Calculated properties

crystal	space group	method	calculated minimum direct band gap [eV]
CsMgP	P4/nmm	HSE	2.01